Simulation summary

formula & symmetry & system & theory & remark & result \\
\hline
ThCo$_2$Ni$_3$ & P6/mmm, no. 191 & - & DFT-r2SCAN & - & density 10.59 g/cm^3; signed distance to the hull of all other phases (positive above) 83 meV atom⁻¹; crystal binding energy relative to isolated atoms 5.06 eV per atom; N(E$_F$) 0.78 per eV per atom \\
Zr$_5$C$_3$N$_2$ & R$\bar{3}$m, no. 166 & - & r2SCAN+rVV10 & - & shear modulus G 185 GPa; elastic modulus 444 GPa \\
CrSi & P213 & (201) surface & DFT-r2SCAN & - & surface energy per unit area 1.88 J/m2 \\
tetragonal spinel CoMn$_2$O$_4$ & - & - & DFT-r2SCAN & - & mean atomic volume 10.7 Å³/atom \\
LaMnSbO$_6$ & P312, no. 149 & - & DFT-HSE06 & - & calculated lowest direct bandgap 4.41 eV \\
Hf$_2$CuSi$_4$ & Cmcm, no. 63 & - & DFT-PBEsol & - & density 8.30 g/cm^3; signed distance to the hull of all other phases (positive above) -8 meV atom⁻¹; N(E$_F$) 0.26 per eV per atom \\
Dy$_2$PbTe & I4$_1$/amd, no. 141 & - & r2SCAN+rVV10 & - & E$_{form}$ -1.21 eV per atom \\
Hg$_8$Zn$_7$CrO$_{16}$ & R$\bar{3}$m, no. 166 & - & r2SCANh & the magnetic order is undecided & largest site-resolved magnetic moment 2.48 μB; μ_0M_s 0.00 T; ferromagnetic stabilization energy relative to the lowest competing magnetic order 6 meV per magnetic atom \\
Mg$_{14}$ZnFeSi$_8$O$_{32}$ & P$\bar{1}$, no. 2 & - & r2SCAN+U & - & K$_0$ 133 GPa \\
TiNb3C4 & Cmmm & - & DFT-r2SCAN & - & shear modulus G 212 GPa; elastic modulus 515 GPa \\
BiInO4 & Cmmm & - & HSEsol & - & mean atomic volume 12.9 Å³/atom \\
MgHgZn$_2$S$_4$ & I$\bar{4}$, no. 82 & - & DFT-r2SCAN & - & total magnetic moment per atom 0.00 μB per atom \\
ZrOSe & P2$_1$3, no. 198 & - & an optimally tuned hybrid (PBE-based) & - & optimally tuned short-range exact-exchange fraction 29.0 %; second central moment of the Wannier function used in the tuning procedure 2.56 Å² \\
PbMg$_{15}$W$_8$O$_{40}$ & Cm, no. 8 & - & r2SCANh & - & calculated band gap including spin-orbit coupling 2.62 eV; density 5.70 g/cm^3; signed distance to the hull of all other phases (positive above) 95 meV atom⁻¹ \\
GdThTe$_6$ & Pm, no. 6 & - & r2SCAN+rVV10 & - & interlayer sliding barrier 4.08 meV Å⁻² \\
Ba7In3O2 & Cmmm & - & DFT-r2SCAN & the magnetic order is undecided & total magnetic moment per atom 0.05 μB per atom \\
Rb$_8$Li$_8$Mg$_7$TiO$_{16}$ & P1, no. 1 & - & DFT-r2SCAN & - & total magnetic moment per atom 0.00 μB per atom \\
Tl2ZnSnTe4 & I-42m & (310) surface & r2SCAN+rVV10 & - & surface energy per unit area 0.39 J/m2 \\
Zr$_3$Al & Pm$\bar{3}$m, no. 221 & - & DFT-r2SCAN & - & current spin polarization P (majority minus minority) 0.00 %; minimum plasma energy ħω_p over all directions 3.69 eV; ω$_p$ (maximum over directions) 3.69 eV; ρλ product 14.9 10⁻¹⁶ Ω m²; ρλ along the best axis 14.9 10⁻¹⁶ Ω m²; resistivity–mean free path product along the least favorable axis 14.9 10⁻¹⁶ Ω m² \\
Ba$_3$YCr$_4$(PO$_4$)$_8$ & C2, no. 5 & - & r2SCAN+U & - & density 3.92 g/cm^3; signed distance to the hull of all other phases (positive above) 38 meV atom⁻¹ \\
MgAlCrO$_4$ spinel & Imma, no. 74 & neutral oxygen vacancy defect (Vac$_\text{O}$) & DFT-r2SCAN & - & change in net magnetic moment per vacancy 0.00 μB \\
LiCa2Ge2 & C2/m & - & DFT-r2SCAN & - & E$_{form}$ -0.64 eV per atom \\
BiPt$_2$O$_4$ & P$\bar{1}$, no. 2 & - & DFT-r2SCAN & - & density 11.96 g/cm^3; signed distance to the hull of all other phases (positive above) 27 meV atom⁻¹; crystal binding energy relative to isolated atoms 4.41 eV per atom; N(E$_F$) 0.17 per eV per atom \\
Zn$_3$Ta$_2$O$_8$ & C2/c, no. 15 & (001) surface plane, slab: large & the study of adsorption in HSE06 (starting from r2SCAN's structures) & - & adsorption energy E$_{ads}$ of OH calculated with the HSE06 hybrid functional 1.83 eV \\
BiSb2 & P-3m1 & - & r2SCAN+rVV10 & - & total magnetic moment per atom 0.00 μB per atom \\
MoRe$_2$Se$_4$ & P1, no. 1 & - & r2SCAN+rVV10 & - & shear modulus G 37 GPa; elastic modulus 91 GPa \\
SrAl$_3$Si & I4mm, no. 107 & (001) surface plane & DFT-r2SCAN & - & surface energy per unit area 0.77 J/m2 \\
iridarsenite (IrAs$_2$) & - & - & DFT-r2SCAN & - & shear modulus G 111 GPa; elastic modulus 273 GPa \\
Al$_5$Sb$_3$Te$_3$ & Pmm2, no. 25 & - & an optimally tuned hybrid (PBE-based, with a spin-orbit correction) & - & calculated optimally tuned hybrid-functional separation between the lowest direct gap and the fundamental gap 0.09 eV \\
PdGeS & Pca2$_1$, no. 29 & - & DFT-r2SCAN & - & E$_{form}$ -0.49 eV per atom \\
Sc$_7$In$_8$NbF$_{48}$ & R$\bar{3}$, no. 148 & - & DFT-r2SCAN & - & density 3.82 g/cm^3; signed distance to the hull of all other phases (positive above) 21 meV atom⁻¹; crystal binding energy relative to isolated atoms 4.95 eV per atom \\
RbBaPO$_4$ & Pnma, no. 62 & - & DFT-r2SCAN & - & E$_{form}$ -2.88 eV per atom \\